- WSi2 [I4/mmm], Na on W's site, rich limits set by the pure elements or spontaneous vacancies, ignoring other compounds: optB86b-vdW on r2SCAN geometries (remark: not checked against measurements; may not be converged with the cell's size) solution energy of Na under W-rich conditions, relative to bulk Na 3.91 eV, solution energy of Na under Si-rich conditions, relative to bulk Na 2.99 eV
- clean Si(001)-(2×1) surface, ε$_{xx}$ = ε$_{yy}$ = +1.5%, reaction Pb (adatom) + Si (top layer) → Pb (top layer) + Si (adatom) (incorporation of an adatom), 2.44 nm² cell: HSE06-D3(BJ)//r2SCAN+rVV10 (remark: not checked against measurements) E$_{incorp}$ (negative if energetically favourable) 0.29 eV
- amorphous indium gallium zinc oxide with an atomic ratio of In:Ga:Zn = 3:1:2, O atom (bonded to 2 In and 2 Ga at 1.86 to 2.52 Å), defect-free, quenched sample 3: LAK on r2SCAN geometries (remark: such values missed their lab check; a learned potential made the glass) NQCC C_Q for ¹⁷O 3.50 MHz
- melt-quenched amorphous InGaZnO$_4$ (quench rate 3 K/ps), In atom (with a share of the trapped electrons; neighbours O at 2.09, 2.09 and 2.15 Å; nearest metal Ga at 2.62 Å; 3.93 Å from the defect) at interstitial H (charge -1; as a hydroxyl; nearest metals Ga at 2.2 Å, In at 2.5 Å, Zn at 2.6 Å, Ga at 2.7 Å and Ga at 2.8 Å): LAK on r2SCAN geometries (remark: such values missed their lab check, which had only other elements; a learned potential made the glass; it may ionize in a larger cell; metals trap two of the electrons, and in HSE06 such forms are almost never as stable as charge +1; includes a lasting rearrangement of the glass) C_Q(¹¹⁵In) -322 MHz, asymmetry parameter of the nuclear quadrupole interaction 0.72
- water attack on the SiN_x model cluster Si(OH)$_3$-NH$_2$ in the aqueous phase with rupture of the Si–N bond, 2 further explicit waters, in pure water, associative path: r2SCAN-D4/SMD//B3LYP-D4 (remark: this method missed its lab check) free energy of the pre-reaction complex with respect to the isolated reactants at 25 °C -0.2 kJ/mol, first transition-state Gibbs energy referenced to infinitely separated reactants (silicon–oxygen bond formation and 2 hydrogen transfers, 25 °C) 38.0 kJ/mol, Gibbs free energy of the intermediate (adduct) relative to the separated reactants at 25 °C -15.7 kJ/mol, Gibbs free energy of TS2 (Si–N bond cleavage) relative to the separated reactants at 25 °C -2.6 kJ/mol, Gibbs free energy change from the separated reactants to the product complex at 25 °C -49.4 kJ/mol
- Si-terminated PtSi(011) slab (axes b < a < c) carrying adsorbed CH$_2$CHCC: RPBE//rev-vdW-DF2 (remark: the same calculation in rev-vdW-DF2 missed its lab check; the surface itself rearranges) ΔE$_f$ [CH$_4$(g)/H$_2$(g) reference] 6.46 eV
- CH$_2$C(O)CHCC(C)CC* → CHC(O)CHCC(C)CC* + H* on Ru(10$\bar{1}$1): harmonic transition-state theory on rev-vdW-DF2 (remark: this method missed its lab check on barriers) log10(k$_1$/s⁻¹), forward step, T = 200 °C 8.4, log10(k$_1$/s⁻¹), forward step, T = 300 °C 9.2, log10(k$_1$/s⁻¹), forward step, T = 400 °C 9.8, log10 of the reverse rate coefficient in s⁻¹ per surface site at 300 °C, for unit coverages of the reacting species 7.5
- tetragonal Rh$_2$YSi$_2$ [I4/mmm], r2SCAN structure: r²SCAN a-axis ρ₀λ figure of merit in the constant-mean-free-path approximation 19.3 ×10⁻¹⁶ Ω m², ρ₀λ product along c (constant mean free path approximation) 11.3 ×10⁻¹⁶ Ω m², ρλ (constant λ, from direction-averaged σ) 15.6 ×10⁻¹⁶ Ω m²
- β-Ga$_2$O$_3$ [C2/m], point defect As$_{\mathrm{O}}$, on the 4i site with 3 Ga neighbours at a mean 1.87 Å: HSE06 (remark: a further charge may be stable; not checked against measurements) maximum stable charge state, q$_{max}$ 5 e, lower limit of the stable charge states -1 e
- CH$_3$CH$_2$C* dissociation into CH$_3$CHC* + H* on ScSi(010) (Sc/Si termination, c < a < b setting): r2SCAN+rVV10//rev-vdW-DF2 (remark: the same calculation in rev-vdW-DF2 missed its lab check; the program warned about an electronic state) forward activation barrier from the adsorbed reactant 0.70 eV
- amorphous In$_2$O$_3$ (a-In$_2$O$_3$), O atom (bonded to 3 In; 2.37 Å from the defect) at an O vacancy holding two H (charge 0; as two H on metals; the missing O was bonded to 4 In; nearest metals In at 2.0 Å, In at 2.1 Å, In at 2.9 Å, In at 3.2 Å and In at 3.6 Å): r²SCAN (remark: such values missed their lab check; a learned potential made the glass; the structure isn't a minimum in HSE06) NQCC C_Q for ¹⁷O 4.08 MHz, asymmetry parameter of the nuclear quadrupole interaction 0.45
- hexagonal Co [P6$_3$/mmc], (0001) cleavage with H occupying interstitial sites on the fracture plane, 9.56 H per nm² or 1 per 2 primitive cells of the plane, neutral cell, cut between atomic planes 1.98 Å apart: PBEsol cohesive stress at a rigid separation of 0.25 Å 26.9 GPa, cohesive stress at a rigid separation of 0.45 Å 32.9 GPa, cohesive stress at a rigid separation of 0.5 Å 33.0 GPa, cohesive stress at a rigid separation of 0.65 Å 31.6 GPa, cohesive stress at a rigid separation of 0.9 Å 26.2 GPa, cohesive stress at a rigid separation of 1.4 Å 14.1 GPa
- the gas-phase reaction ZnH(iBu) → ZnH + iBu: PBE0-D3(BJ) Zn-L bond length in the reactant (L = leaving ligand, bound through C) 1.944 Å, Σ(Wiberg-Mayer bond orders) to the leaving ligand 0.50, relaxed force constant of the bond that breaks 214 N/m, QTAIM charge of the leaving ligand in the reactant -0.39 e, bond snapping energy (electronic, unrelaxed fragments) 329 kJ/mol
- clean CoSi$_2$(111) with the surface stacking sequence Si/Co/Si, N atom (bonded to N, and to Co of the surface) of intact adsorbed N2, coverage 0.91 per nm²: RPBE ΔSCF on r2SCAN+rVV10 geometries (remark: its lab check passed, but had no case like this) Fermi-referenced N 1s XPS binding energy calibrated to a single measured peak 400.27 eV
- bare Cu(111), reaction [C2H5O]* + Hf(NEtMe)4 → NEtMe* + [C2H5O]Hf(NEtMe)3 (Hf(NEtMe)4 = tetrakis(ethylmethylamido)hafnium) at a full inhibitor layer of ethanol (bound by EtOH → C2H5O* + ½ H2; 4.7 per nm²), less one molecule per cell,, 1.48 nm² cell: r2SCAN+rVV10 d(Hf–O) of the reacting pair at the TS 1.99 Å, d(Hf–N) of the reacting pair at the TS 3.21 Å, d(N–Cu) of the reacting pair at the TS 2.03 Å
- cubic AlOs [Pm$\bar{3}$m], randomly distributed Os vacancies, 6.1 per 100 lattice sites, or 12% of the Os sites: PBEsol minimum Os–Os nearest-neighbor distance 2.84 Å, minimum interatomic distance r$_{min}$ for Os-Al pairs 2.50 Å, minimum Al–Al nearest-neighbor distance 2.73 Å